Calculated properties

TiMg6O8 (Fm-3m), Li_Mg defect by r2SCAN with HSE06 band edges (remark: further charges may be stable) → number of unpaired electrons in the 0 charge state 1, number of unpaired electrons in the -1 charge state 0.00
InZn3AgS5 (P1), Mn_Zn defect, crystallographic site 1a located at 0.5, 0.94, 0.79 by r2SCAN with HSE06 band edges → number of unpaired electrons in the +1 charge state 4, number of unpaired electrons in the 0 charge state 5